DFT results

Compound & Space group & Method & Result \\
\hline
BaMg10Ag2 & Fmmm & DFT (r2SCAN) & ⟨q_Bader⟩(Ba) 1.01 e; ⟨q_Bader⟩(Ag) -2.48 e \\
BaNi6Al12 & R-3m & DFT (r2SCAN) & ⟨q_Bader⟩(Ba) 1.18 e; ⟨q_Bader⟩(Ni) -3.10 e; ⟨q_Bader⟩(Al) 1.45 e \\
RbTl2CdBr5 & I4/mcm & r2SCAN+rVV10 & ⟨q_Bader⟩(Rb) 0.86 e; ⟨q_Bader⟩(Tl) 0.69 e; ⟨q_Bader⟩(Cd) 1.00 e; ⟨q_Bader⟩(Br) -0.65 e \\
Pd3Au5 & Cmmm & DFT (r2SCAN) & ⟨q_Bader⟩(Pd) 0.07 e; ⟨q_Bader⟩(Au) -0.04 e \\
Hf2ZrCu4Ge4 & Immm & DFT (r2SCAN) & ⟨q_Bader⟩(Hf) 1.57 e; ⟨q_Bader⟩(Zr) 1.50 e; ⟨q_Bader⟩(Cu) -0.27 e; ⟨q_Bader⟩(Ge) -0.89 e \\
Ta3NbRu & C2/m & DFT (r2SCAN) & ⟨q_Bader⟩(Ta) 0.37 e; ⟨q_Bader⟩(Nb) 0.16 e; ⟨q_Bader⟩(Ru) -1.25 e \\
BFO & C2/m & r2SCAN+U & ⟨q_Bader⟩(Bi) 1.94 e; ⟨q_Bader⟩(Fe) 1.90 e; ⟨q_Bader⟩(O) -1.28 e \\
Y6CTe2 & P21/c & r2SCAN+rVV10 & ⟨q_Bader⟩(Y) 1.03 e; ⟨q_Bader⟩(C) -2.42 e; ⟨q_Bader⟩(Te) -1.89 e \\